DFT results

With HSE06, we obtain for Cr replacing Al in 2H-AlN (charge +2, spin 1/2, about Cs symmetry, nucleus: Al with 4 N at 1.86 to 1.99 Å, 3.11 Å from the atom with the most spin, mean of 4 alike) an e²qQ/h of ²⁷Al of 9.67 MHz, a η of 0.22, an atomic spin population (Voronoi partitioning) of 0.005 electrons, a spin-up minus spin-down s occupation in the atom's PAW sphere of 0.001 electrons and a site-projected net spin of p character (PAW sphere) of 0.003 electrons.
Calculations on B_Ga at an a-type edge threading dislocation in GaN [P6$_3$mc, #186] (Burgers vector 1/3⟨11-20⟩, line along [0001], glide plane (1-100), core structure: 5/7 ring, one defect per 10.4 Å of line) with r2SCAN yield a distance between boron and its closest atom in the bulk, charge 0 of 1.66 Å, a Lowdin charge of B, bulk defect in charge state 0 of 0.41 e and a defect-induced volume change upon relaxation in the bulk, charge 0 of -13.2 Å^3.
Calculations on the etch step (*Si)SiBr3 + HBr(g) → *SiH + SiBr4(g) (HBr breaking the last Si-Si back bond; once the site has reacted with 2 HBr) on H-covered Si(111) with one adatom bound to each topmost Si (supercell cross-section 1.15 nm²) with HSE06-D3(BJ)//r²SCAN+rVV10 (remark: not checked against measurements; may include the relief of strain in an etched pit) yield an energy of reaction for infinitely separated reactants and products of -0.96 eV, a reaction energy from separated reactants to adsorbed products of -1.56 eV and an E$_{des}$ of the gaseous product of 0.60 eV.
Calculations on a Ga atom (bonded to 4 O at 1.82 to 1.88 Å) (the higher in coupling of 2 such) in amorphous ternary oxide containing gallium and zinc in a mole ratio of 2 to 1 (defect-free quenched configuration #6) with r²SCAN with semicore states (remark: such values missed their lab check; a learned potential made the glass) yield a C_Q (e²qQ/h) of ⁷¹Ga of 18.8 MHz.
Calculations on an O atom (bonded to 1 H at 0.96 Å and 3 Ga at 1.95 to 2.22 Å; bonded to the added H; 3.2 Å into the β-Ga2O3 from the interface) at interstitial H (charge +1; 4.0 Å into the β-Ga2O3 from the interface) in a stack of a-Al$_2$O$_3$/(-201) β-Ga$_2$O$_3$ heterostructure with r²SCAN ΔSCF on HSE06 geometries (remark: atoms' shifts narrowly missed their lab check; one small model of the interface; the glass has partly ordered) yield a ΔE$_B$(O 1s) relative to the mean line in defect-free β-Ga$_2$O$_3$ of 2.30 eV.
With one-shot HSE06 on r²SCAN+rVV10 orbitals and geometries, we obtain for a Wulff-shaped particle of α-PbO2-type (Pbcn) TiO2 (with H2O at Δμ = -1.5 eV (relative to the free molecule, 0 K), neglecting all but bulk and surface energies) (remark: the same calculation in r2SCAN+rVV10 missed its lab check; probably wrong, as the bulk phases come out in the wrong order) an equivalent sphere diameter above which it is more stable than the rutile (P42/mnm) phase (at that phase's density) of 67 nm.
With ωB97M-V//ωB97X-D3(BJ), we obtain for vapor-phase GeH$_2$ insertion into a bond of SiH$_2$Cl$_2$ producing GeH$_2$ClSiH$_2$Cl (remark: this method missed its lab check on activation energies) an activation enthalpy at 298 K relative to the separated reactants on the singlet surface of 9.3 kJ/mol.
Calculations on an O atom (neighbours Zn at 1.97 Å (which has 4 O), Zn at 1.98 Å (4 O), In at 2.06 Å (4 O), In at 2.35 Å (6 O)) in amorphous In-Zn oxide (In:Zn = 2:1) (defect-free, quenched sample 5, 1 eV broadening, energy scale calibrated to ZnO's measured peak) with LAK with a full core hole on r²SCAN geometries (remark: not checked against measurements; a learned potential made the glass) yield an O K-edge absorption cross section at the 1st of 2 peaks of 0.96 Mb and a maximum cross-section σ$_{max}$ of O K-edge absorption peak 2 of 2 of 0.70 Mb.
Calculations on the reaction 1/2 Cl2(g) → Cl(surface) on initially bare Si0.5Ge0.5(100), with buckled dimers (p(2×2)), after adsorbing 9.8 Cl per nm² (1.23 nm² cell) with RPBE//r²SCAN+rVV10 (remark: r2SCAN+rVV10 missed its lab check on metals; a rebuilt layer, which a real surface needn't reach; one random arrangement of the alloy) yield a ΔE$_r$ averaged over coverage from 0 to this value of -1.72 eV and a mean energy of reaction for raising the coverage from 8.2 per nm² to this value of -1.13 eV.
With HSE06, we obtain for a pair made of Zr replacing Hf and Zr replacing Hf in ferroelectric orthorhombic HfO$_2$ (charge -1, spin 1/2, about C1 symmetry, nucleus: Hf with 7 O at 2.05 to 2.21 Å, 3.4 Å from the atom with the most spin) (remark: hardly checked against measurements for such a metal; the electron may be partly the host's own; the isotropic part lacks core polarization) a principal component of A(¹⁷⁷Hf) with the smallest absolute value of -3.12 MHz, a hafnium-177 hyperfine interaction tensor eigenvalue with the middle absolute value of -5.27 MHz and a ¹⁷⁷Hf principal hyperfine coupling constant (largest in magnitude) of -5.80 MHz.
With LAK on r²SCAN geometries, we obtain for a Zn atom (neighbours O at 1.88, 1.93, 2.07 and 2.08 Å; nearest metal Ga at 2.85 Å; 2.22 Å from the defect) at an O vacancy (charge +2; the missing O was bonded to 1 In, 2 Ga and 1 Zn; nearest metals Ga at 1.9 Å, Zn at 2.2 Å, In at 2.3 Å, Ga at 2.4 Å and Ga at 3.5 Å) in amorphous In-Ga-Zn-O (In:Ga:Zn = 1:4:1) (remark: such values missed their lab check; a learned potential made the glass; includes a lasting rearrangement of the glass) a ⁶⁷Zn quadrupole coupling C_Q (eQV_zz/h) of 37.8 MHz and a quadrupole asymmetry parameter η of 0.48.
With ωB97M-V//ωB97X-D3(BJ), we obtain for the reactant complex of the gas-phase protolysis Hf(CH3O)2(NH2)2 + NH3 → Hf(CH3O)(NH2)3 + CH3OH (singlet) (remark: not checked against measurements) a ΔH_298 with respect to the isolated reactants of -60.9 kJ/mol.
With ωB97M-V//ωB97X-D3(BJ), we obtain for the gas-phase conversion of TaCl$_5$ to TaBrCl$_4$ via protonolysis by HBr with release of HCl an Eckart tunneling correction factor for the highest transition state at 100 °C of 1.2, an Eckart tunneling correction factor for the highest transition state at 200 °C of 1.1, an Eckart tunneling correction factor for the highest transition state at 300 °C of 1.1 and an Eckart tunneling correction factor for the highest transition state at 400 °C of 1.1.
Calculations on a shorted parallel-plate capacitor made of (0001)-oriented WZ Al$_{0.67}$Sc$_{0.33}$N and (111)-oriented, titanium-terminated TiN electrodes (8 cation planes thick, ordered alloy with zigzag chains of the rarer cation, rock-salt TiN strained to fit the film, abrupt single-domain model, with Sc in place of all the outermost cations at its top interface) with r²SCAN+rVV10 (remark: not checked against measurements; the electrode is strained by up to 5.6%) yield an energy of the up-polarized state relative to the down-polarized state of 0.46 J m⁻².
Calculations on the reaction N-TaCl4* + N2H4 → N-TaCl3(NHNH2)* + HCl (co-reactant's ligand exchange; following N-H* + TaCl5 → N-TaCl4* + HCl; the grafted Ta is bonded to one N of the surface; one surface proton has also moved) on β-Si3N4(0001) with 6.0 NH2 and 6.0 NH per nm² (1.50 nm² cell) with r²SCAN+rVV10 (remark: this method missed its lab check on barriers; a higher saddle may lie on the way; other bonds change too) yield a barrier height ΔE‡ referenced to the adsorbed reactant state of 1.21 eV, a transition-state energy relative to the separated reactants of 0.19 eV and a reverse activation energy from an intermediate of 0.41 eV.
Calculations on an ordered monolayer of the thiol C11H22S (R-SH → RS* + H*, R = undec-10-enyl, H* on a surface anion) on bare wurtzite ZnO(10-10) with rev-vdW-DF2 (remark: this kind of calculation missed its lab check) yield a packing density with the lowest energy per molecule among 2.98, 3.98 and 4.47 of 2.98 molecules/nm².
With HSE06, we obtain for a pair made of Y replacing Hf and F replacing O in HfSiO$_4$ [I4$_1$/amd, #141] (ground-state structure at each charge state q) (remark: the supercell may bias an open shell's anisotropy; a charge isn't stable at this strain; not checked against measurements) a formation enthalpy change of the defect in charge state +1 with -2% equibiaxial strain in the (001) plane, Fermi energy at the valence-band edge of 401 meV.
Calculations on a freestanding Hf$_{0.5}$Zr$_{0.5}$O$_2$ membrane with (-111) faces and 6 cation layers, derived from the monoclinic P21/c polymorph (Hf and Zr on alternating cation planes, unpassivated surfaces, 2 Nd_Hf and 1 V_O per 44 Å² supercell, dopants in the next-to-outermost cation layer) with r²SCAN+rVV10 (remark: not checked against measurements; includes a move of the O vacancy to the surface) yield an avg. effective CN of Nd of 7.25, a mean Nd–ligand bond length of 2.369 Å, an avg. Nd partial charge (Bader) of 2.16 e, a minimum Nd–Nd separation of 3.66 Å, a separation of the closest Nd–V_O pair of 4.60 Å and a change in bond vectors far from the dopant atoms (mean) of 0.06 Å.
Calculations on a pair made of S replacing C and P replacing Si in 4H-SiC [P6$_3$mc, #186] (4H polytype, charge +1, Cs symmetry, local vibrational mode: the 3rd highest of 3, mostly of atoms other than the defect's P, in a phonon gap) with HSE06 at r²SCAN's lattice (remark: its lab check passed, but had no case like this) yield a harmonic vibrational wavenumber of 692 1/cm.
Calculations on the aqueous cleavage of the Si-O bond of Si(OH)3-OSO2OH (a cluster model of SiO2 in sulfuric acid) by H3PO4 with H3O⁺ (with 3 extra water molecules treated explicitly, 1 mol L⁻¹ preassembled etchant, via an associative pathway) with LC-ωPBE-D3(BJ)/SMD//B3LYP-D4 (remark: this method missed its lab check) yield a ΔG of the reactant complex vs. separated reactants (25 °C) of -16.7 kJ/mol, a Gibbs free energy difference ΔG at 25 °C of transition state 1 (Si-O formation accompanied by H transfer) with respect to the sum of the isolated reactants of 28.0 kJ/mol, a relative Gibbs energy of intermediate 1 (adduct, 25 °C, separated reactants = 0) of 14.5 kJ/mol, a ΔG‡(TS2, H transfer) measured from the separated reactants at 25 °C of 10.5 kJ/mol, a Gibbs free energy of the second intermediate (adduct) relative to the separated reactants at 25 °C of 3.2 kJ/mol and a G(TS3, Si-O breaking) − ΣG(isolated reactants) at 25 °C of 7.7 kJ/mol.
With RPBE//rev-vdW-DF2, we obtain for N2H4* dissociation to NH2NH* + H* on CO/Ir(111) with 7.8 CO species/nm² (1.03 nm² cell) (remark: the layer rearranges into a higher form than its reference, and a lower one may exist) an E$_{TS}$ − E$_{IS}$, with the adsorbed reactant as initial state of 0.82 eV, a reverse activation barrier from the separately adsorbed products of 0.83 eV and a coverage-induced shift of the transition-state energy from its clean-surface value, both relative to the gas phase of 0.82 eV.
With HSE06-D3(BJ)//r²SCAN+rVV10, we obtain for the ligand transfer F* + BBr3 → Br* + BFBr2, which hands Br to a top Hf atom (originally bonded to 6 F) on non-crystalline HfF$_4$ (1.39 nm^2 surface supercell) (remark: r2SCAN+rVV10 missed its lab check on barriers; one site of one small amorphous model) a forward activation energy, relative to the initial state (IS) of 0.03 eV, a transition-state energy relative to the separated reactants of -0.37 eV and a reverse activation energy from the adsorbed products of 0.39 eV.
Calculations on the band of the Si-O stretch of O bonded to Hf and Si (mixed with the umbrella of SiH3 bonded to O; antisymmetric Hf-O stretch of O bonded to Hf and Si; the lower in wavenumber of 2 such; one mode per cell) at the reacting site after the step Hf-O-H* + SiH3(NiPr2) → Hf-O-SiH3* + HNiPr2 (earlier: HfCl4 binds at O-H and loses Cl as HCl, then H2O replaces the grafted group's Cl with OH, releasing HCl (three times)) on Q³ α-cristobalite SiO$_2$(101) surface (4.9 SiOH nm⁻²) (supercell cross-section 1.6 nm²) with PBEsol (remark: not checked against measurements; the product may have lower forms; rough, from few k-points) yield an in-plane infrared intensity I$_x$ + I$_y$ per cell of 16 km/mol.
With r2SCAN, we obtain for an O atom (bonded to 2 Ga and 2 Zn; 2.80 Å from the defect) at interstitial H (charge -1; as H on metal; nearest metals Ga at 1.6 Å, Zn at 2.2 Å, Zn at 2.8 Å, Ga at 2.9 Å and Ga at 3.0 Å) in amorphous ternary oxide containing gallium and zinc in a mole ratio of 5 to 1 (remark: not checked against measurements; a learned potential made the glass; usually not the lowest form at this charge; without the cell's charged background, about 0.2 eV higher per unit of positive charge; with the core hole its sign may differ) an O 1s binding energy shift in the initial-state approximation, relative to the O mean in the pristine film of 0.13 eV and a ΔE$_B$(O 1s, initial state) with respect to the same site in the defect-free cell of 0.20 eV.
With RPBE on rescaled r²SCAN geometries, we obtain for a free-standing [2-1-10] nanowire (d = 0.76 nm) of Pd$_2$Al$_3$ [P-3m1, #164] (modeled as a periodic Al$_7$Pd$_5$ cell of 12 atoms) (remark: partly reconstructed from the ideal cut) a g(E$_F$), electronic density of states per atom at the Fermi level of 0.451 states/(eV atom).
With r²SCAN+rVV10, we obtain for the reaction Hf-O + HCl → Hf-Cl + H-O of one molecule with one Hf-O bond in non-crystalline Hf$_2$Si$_2$O$_5$N$_2$ (at one 2.22 Å bond picked as typical, with the attacked Hf bonded to 4 O and 2 N, and the leaving O to 1 Si and 2 Hf at angles of 93° and 135° to the bond, in the product) (remark: a learned potential made the glass; other bonds change too; the molecule splits at another bond first) a distance between the attacked Hf and the leaving O of 2.84 Å, a separation between the Hf under attack and the incoming molecule's Cl of 2.63 Å, a Cl–H distance (Cl from the molecule, H the transferred atom) of 4.55 Å and a separation between the departing oxygen and the hydrogen being transferred of 1.01 Å.
With r²SCAN ΔSCF, we obtain for an In atom (neighbours O at 2.12, 2.17, 2.18, 2.26 and 2.31 Å; H at 1.94 Å; nearest metal Zn at 3.22 Å; 1.94 Å from the defect) at interstitial H (charge -1; as H on metal; nearest metals In at 1.9 Å, In at 2.0 Å, In at 2.9 Å, In at 3.1 Å and In at 3.3 Å) in amorphous ternary oxide containing indium and zinc in a mole ratio of 5 to 1 (remark: not checked against measurements; a learned potential made the glass; usually not the lowest form at this charge; includes a lasting rearrangement of the glass; without the cell's charged background, about 0.2 eV higher per unit of positive charge) an In 3d binding energy relative to the average for indium in the defect-free film of 0.11 eV.
Calculations on the third intermediate in the aqueous cleavage of the Ge-N bond of GeF3-NHGe(OH)3 (a cluster model of the oxidised surface of a nitride of Ge) by HF2⁻ (3 further explicit waters, etchant at 1 mol/L, associative path; at this point: adduct) with B3LYP-D4/C-PCM yield an interatomic distance r(Ge-N) for the bond to the departing group of 1.948 Å, a germanium–oxygen distance in the new bond of 1.769 Å and an angle between the newly formed bond and the leaving-group bond of 118 deg.
Calculations on polar orthorhombic (Pca21) Hf0.5Zr0.5O2 with Ce on 12.5% of the cation sites (clamped to the polar phase's (111) plane at 0% biaxial strain, in its own lowest orientation, one quasi-random Hf14Zr14Ce4O64 cell) with HSE06 on r²SCAN+rVV10 geometries (remark: not checked against measurements) yield a highest occupied level relative to that of the polar Pca2_1 film, aligned at the anions of 0.00 eV and a conduction band edge relative to that of the polar Pca21 film, with levels aligned at the anions of 0.00 eV.
Calculations on gaseous Cr(CO)4(SMe2) (name: tetracarbonyl(dimethyl sulfide)chromium) with B2GP-PLYP-D3(BJ)//ωB97X-D3(BJ) (remark: not checked against measurements; the double hybrid and the other functionals disagree; a ground state's spin is unsure) yield an ionization energy (adiabatic) of 8.06 eV.
Calculations on solid W(C5H8N2)(CO)5 (C5H8N2 has SMILES Cn1[c-][n+](C)cc1) (molecular crystal, space group Cc, 4 formula units per primitive cell, hypothetical packing copied from the Cr analogue) with rev-vdW-DF2 (remark: this method missed its lab check on differences between like compounds; probably too high, as the crystal has no thermal expansion or disorder) yield a ΔS$_{sub}$(298 K, 1 bar) of 244 J/(mol K).
Calculations on a C atom (bonded to 3 C) of intact adsorbed Ru(EtCp)2 on bare cubic TaN(100), distorted (coverage 0.65 per nm²) with r²SCAN ΔSCF on r²SCAN+rVV10 geometries (remark: not checked against measurements; the thin slab distorts; the surface is metastable, as it has a lower form; a lower magnetic state wasn't used; partly dissociated, with a bond stretched by over 18%; the slab is probably too thin, so it may be 0.4 eV off; a bond of the surface opens) yield a core-level C 1s binding-energy shift (relative to C bonded to 3 C and Ru in gaseous Ru(EtCp)2, after adding the adsorbate-free surface's work function) of -2.48 eV, an initial-state part of the C 1s shift (relative to C bonded to 3 C and Ru in gaseous Ru(EtCp)2, after adding the adsorbate-free surface's work function) of 0.20 eV and a final-state (screening) part of the C 1s shift (relative to C bonded to 3 C and Ru in gaseous Ru(EtCp)2, after adding the adsorbate-free surface's work function) of -2.68 eV.